Calculated properties

crystal & symmetry & case & theory & electron affinity [eV] \\
\hline
In$_{5}$Cl$_{3}$I$_{2}$(100) & C2/m & 19.0 Å film & HSE & 3.2 \\